{"compound": "bare TiN(100)", "system": "full inhibitor layer of butanal (bound by butanal → C4H7O* + ½ H2), 1.78 nm² cell, 5.6 molecules per nm²", "method": "rev-vdW-DF2//r2SCAN+rVV10", "remark": "r2SCAN+rVV10 missed its lab check on layers' densities and losses", "average energy change of the reaction per molecule [eV]": -1.13, "reaction energy of putting back the most weakly held molecule [eV]": -0.76}
{"compound": "bare Ru(0001)", "system": "full inhibitor layer of p-toluidine (bound by toluidine → C7H8N* + ½ H2), 1.57 nm² cell, 1.9 molecules per nm²", "method": "rev-vdW-DF2//r2SCAN+rVV10", "remark": "r2SCAN+rVV10 missed its lab check on layers' densities and losses", "average energy change of the reaction per molecule [eV]": -2.46, "reaction energy of putting back the most weakly held molecule [eV]": -2.36}
{"compound": "OH-covered Cu2O(100) (5.6 bridging OH per nm²), a model for native Cu oxide", "system": "full inhibitor layer of butylphosphonic acid (bound by BuPO3H2 + OH* → PC4H10O3* + H2O), 1.43 nm² cell, 5.6 molecules per nm²", "method": "HSE06-D3(BJ)//r2SCAN+rVV10", "remark": "r2SCAN+rVV10 missed its lab check on layers' densities and losses", "average energy change of the reaction per molecule [eV]": -1.27, "reaction energy of putting back the most weakly held molecule [eV]": -1.28}
{"compound": "clean W(110) surface", "system": "full inhibitor layer of diethyl sulfide (bound by Et2S → C2H5S* + C2H5*), 1.48 nm² cell, 2.7 molecules per nm²", "method": "r2SCAN+rVV10", "remark": "this method missed its lab check on layers' densities and losses", "average energy change of the reaction per molecule [eV]": -3.30, "reaction energy of putting back the most weakly held molecule [eV]": -2.55}
{"compound": "a-WO3 surface (4.1 OH nm⁻²) representing the native oxide of tungsten", "system": "full inhibitor layer of 3-hexyne (bound by hexyne + H* → C6H11*), 1.46 nm² cell, 2.7 molecules per nm²", "method": "HSE06-D3(BJ)//r2SCAN+rVV10", "remark": "r2SCAN+rVV10 missed its lab check on layers' densities and losses; one patch of a glass that a learned potential made", "average energy change of the reaction per molecule [eV]": -1.72, "reaction energy of putting back the most weakly held molecule [eV]": -1.37}
{"compound": "amorphous Al2O3 with 7.2 OH per nm²", "system": "full inhibitor layer of butyl(dimethylamino)dimethylsilane (bound by SiMe2(nBu)(NMe2) + H* → SiC6H15* + C2H7N), 1.11 nm² cell, 2.7 molecules per nm²", "method": "rev-vdW-DF2//r2SCAN+rVV10", "remark": "r2SCAN+rVV10 missed its lab check on layers' densities and losses; one patch of a glass that a learned potential made; the slab has a lower form", "average energy change of the reaction per molecule [eV]": -1.08, "reaction energy of putting back the most weakly held molecule [eV]": -1.05}
{"compound": "a-Si2N2O with NH2, OH and NH surface densities of 1.7, 3.4 and 3.4 nm⁻²", "system": "full inhibitor layer of (dimethylamino)trimethylsilane (bound by SiMe3(NMe2) + H* → SiC3H9* + C2H7N), 1.18 nm² cell, 2.5 molecules per nm²", "method": "ωB97M-V//r2SCAN+rVV10", "remark": "r2SCAN+rVV10 missed its lab check on layers' densities and losses; one patch of a glass that a learned potential made; the slab has a lower form", "average energy change of the reaction per molecule [eV]": -0.83, "reaction energy of putting back the most weakly held molecule [eV]": -0.65}
{"compound": "amorphous SiO2 surface with an OH density of 4.1 nm⁻²", "system": "full inhibitor layer of bis(dimethylamino)dimethylsilane (bound by SiMe2(NMe2)2 + H* → SiC4H12N* + C2H7N), 1.45 nm² cell, 2.1 molecules per nm²", "method": "r2SCAN+rVV10", "remark": "this method missed its lab check on layers' densities and losses; one patch of a glass that a learned potential made; the slab has a lower form", "average energy change of the reaction per molecule [eV]": -1.12, "reaction energy of putting back the most weakly held molecule [eV]": -1.20}
{"compound": "hydroxylated m-ZrO2(-111) with 4.5 bridging OH/nm²", "system": "full inhibitor layer of ethanol (bound by EtOH + OH* → C2H5O* + H2O), 1.33 nm² cell, 4.5 molecules per nm²", "method": "r2SCAN+rVV10", "remark": "this method missed its lab check on layers' densities and losses", "average energy change of the reaction per molecule [eV]": -0.18, "reaction energy of putting back the most weakly held molecule [eV]": -0.15}
{"compound": "amorphous HfO2 surface with an OH density of 6.7 nm⁻²", "system": "full inhibitor layer of chlorotrimethylsilane (bound by SiMe3Cl + H* → SiC3H9* + HCl), 1.19 nm² cell, 2.5 molecules per nm²", "method": "r2SCAN+rVV10", "remark": "this method missed its lab check on layers' densities and losses; one patch of a glass that a learned potential made", "average energy change of the reaction per molecule [eV]": -0.22, "reaction energy of putting back the most weakly held molecule [eV]": -0.06}
{"compound": "clean Mo(110) surface", "system": "full inhibitor layer of benzotriazole (bound by benzotriazole → C6H5N3*), 1.54 nm² cell, 2.0 molecules per nm²", "method": "RPBE//r2SCAN+rVV10", "remark": "r2SCAN+rVV10 missed its lab check on layers' densities and losses; sensitive to the site", "average energy change of the reaction per molecule [eV]": -3.01, "reaction energy of putting back the most weakly held molecule [eV]": -2.72}
{"compound": "hydroxylated rutile SnO2(110), with 4.7 terminal OH and 4.7 bridging OH per nm²", "system": "full inhibitor layer of (dimethylamino)trimethylsilane (bound by SiMe3(NMe2) + H* → SiC3H9* + C2H7N), 1.29 nm² cell, 2.3 molecules per nm²", "method": "r2SCAN+rVV10", "remark": "this method missed its lab check on layers' densities and losses; this layer may not form", "average energy change of the reaction per molecule [eV]": -0.86, "reaction energy of putting back the most weakly held molecule [eV]": -0.92}
{"compound": "bare WC(0001), ending in W", "system": "full inhibitor layer of aniline (bound by aniline → C6H6N* + ½ H2), 0.88 nm² cell, 3.4 molecules per nm²", "method": "rev-vdW-DF2//r2SCAN+rVV10", "remark": "r2SCAN+rVV10 missed its lab check on layers' densities and losses; another form of the layer is likelier", "average energy change of the reaction per molecule [eV]": -1.41, "reaction energy of putting back the most weakly held molecule [eV]": -0.99}
{"compound": "bare C54-TiSi2(001)", "system": "full inhibitor layer of acetic acid (bound by AcOH → C2H3O2* + H*), 1.57 nm² cell, 3.2 molecules per nm²", "method": "r2SCAN+rVV10", "remark": "this method missed its lab check on layers' densities and losses; the slab has a lower form", "average energy change of the reaction per molecule [eV]": -2.40, "reaction energy of putting back the most weakly held molecule [eV]": -2.40}
{"compound": "clean Cu(111) surface", "system": "full inhibitor layer of 2,2,6,6-tetramethyl-3,5-heptanedione (enol) (bound by Hthd → C11H19O2* + ½ H2), 1.48 nm² cell, 1.3 molecules per nm²", "method": "RPBE//r2SCAN+rVV10", "remark": "r2SCAN+rVV10 missed its lab check on layers' densities and losses", "average energy change of the reaction per molecule [eV]": 1.65, "reaction energy of putting back the most weakly held molecule [eV]": 1.78}
{"compound": "β-Si3N4(0001) with 6.0 OH and 6.0 NH per nm²", "system": "full inhibitor layer of (dimethylamino)trimethylsilane (bound by SiMe3(NMe2) + H* → SiC3H9* + C2H7N), 1.50 nm² cell, 2.0 molecules per nm²", "method": "ωB97M-V//r2SCAN+rVV10", "remark": "r2SCAN+rVV10 missed its lab check on layers' densities and losses; the slab has a lower form", "average energy change of the reaction per molecule [eV]": -1.10, "reaction energy of putting back the most weakly held molecule [eV]": -1.24}